Computed values

We ran r2SCAN ΔSCF on r2SCAN+rVV10 geometries on a surface Co atom (bonded to 9 Co, and to O of the adsorbate; 0.1 Å above the adsorbate-free surface's top heavy atom) beside intact adsorbed H2O on pristine Co(0001) (surface concentration Γ = 1.19 nm⁻²) (remark: its calibration, in a metal, may not carry over; about the mean of a spin-split line) and found that its E_B(Co 2p3/2) (E_F = 0, calibrated to one experimental line) is 778.31 eV. We ran RPBE ΔSCF on r2SCAN+rVV10 geometries on a surface Co atom (bonded to 7 Si, and to Ga of the adsorbate; 0.5 Å below the adsorbate-free surface's top heavy atom) beside intact adsorbed GaCl3 on clean Si-Co-Si trilayer-terminated CoSi2(111) (surface concentration Γ = 0.91 nm⁻²) (remark: its lab check passed, but had no case like this; partly dissociated, with a bond stretched by over 18%; its calibration, in a metal, may not carry over; at best metastable, as a reacted form is lower) and found that its E_B(Co 2p3/2) (E_F = 0, calibrated to one experimental line) is 778.70 eV.